When ScRu4Sn3 [I4/mmm] is calculated with r2SCAN, the elastic constant C11 is 331 GPa, the elastic constant C12 is 129 GPa, the elastic constant C13 is 120 GPa, the elastic constant C33 is 339 GPa, the elastic constant C44 is 98.5 GPa and the elastic constant C66 is 110 GPa.

When MgCo3FeO8 [C2/m, #12] is calculated with r2SCAN+U, the average partial charge on magnesium by Bader partitioning is 1.77 e, the average partial charge on cobalt by Bader partitioning is 1.59 e, the average partial charge on iron by Bader partitioning is 1.97 e and the average partial charge on oxygen by Bader partitioning is -1.06 e.